Cl adatom on Ir(111) precovered with 7.8 Cl atoms per nm², 1.03 nm² of surface per periodic cell; rev-vdW-DF2 (remark: the search may have missed a lower arrangement of the layer); nearest-neighbour Cl_ads–Ir_surf distance: 2.44 Å